Calculated properties

| compound | method | remark | log10 of the apparent D in m²/s | log10 of the permeability in mol/(m s Pa^½) |
|---|---|---|---|---|
| H in a dilute Rh–Ir alloy (2500 ppm Ir) subjected to +1.5 GPa at 150 °C | PBE with harmonic transition-state theory and trapping | positive pressure is hydrostatic tension | -11.94 | -14.63 |